DFT results

According to r2SCAN+rVV10, Cs3KAu2Bi2 (Pm) has a hole mass (at 3° from a) of 1.2 m_e, a hole mass (along b) of 2.4 m_e and a hole mass (at 3° from the normal to the ab plane) of 4.5 m_e.
According to r²SCAN, Nb$_{2}$RhAu$_{2}$ (#71) has an electrons per atom (filled shells, Nb 4d) of 4.3, a band centre from the Fermi level (filled shells, Nb 4d) of -2.28 eV, an electrons per atom (filled shells, Rh 4d) of 8.2, a band centre from the Fermi level (filled shells, Rh 4d) of -2.88 eV, an electrons per atom (filled shells, Au 5d) of 9.6 and a band centre from the Fermi level (filled shells, Au 5d) of -5.13 eV.
According to r²SCAN, RaCe$_{2}$CoS$_{5}$ (#140) has an electron effective mass of 3.30 m_e.
According to r²SCAN, Ca2LaRuO6 (P-1) has a largest spin moment within a sphere of 1.60 μB.